Simulation summary

We ran r2SCAN+rVV10 on the ligand transfer F* + CH3COOH → CH3COO* + HF, which hands CH3COO to a top Si atom (originally bonded to 3 O and 1 F) on alpha-cristobalite SiO<sub>2</sub> (101) surface bearing 4.9 F per square nanometre (1.63 nm² cell) and found that its length of the newly formed O-Si bond in the product is 1.64 Å.